Computed values

O-deficient site (V_O) with 2 H added, close to the a-Al2O3/a-InGa3Zn2O8 interface, 4.9 angstroms inside the InGa3Zn2O8 (amorphous) from interface 1
functional: HSE06
remark: one site in one model; the passivant doesn't stay bonded at the defect; not checked against measurements
dissociation energy into 2 separate interstitial H atoms 5.5 Å into amorphous InGa3Zn2O8 (positive if bound), Fermi level at the conduction band minimum of amorphous InGa3Zn2O8: -0.48 eV